Calculations on one impact of a neutral 25 eV Ar atom on F-modified Si(100) (8.5 F nm⁻² added to the bare p(2×2) buckled-dimer reconstruction) (incident along the surface normal, on a trajectory passing 0.78 Å from the F atom 1.4 Å above the top and 0.24 Å from the Si atom 0.1 Å below the top, substrate at 0 K) with PBEsol on r2SCAN geometries (remark: not checked against measurements; one trajectory, not a mean) yield a net energy change of the relaxed slab plus any departed species at rest, relative to the pristine slab and the free projectile of 5.59 eV.